Simulation summary

Calculations on TaNbCr4 in P63mc with WC (remark: doubtful: it includes the strain energy of another functional's geometry) yield an excess enthalpy over a mechanical mixture of P63/mmc TaCr2 and P63/mmc NbCr2 of 0.006 meV/atom.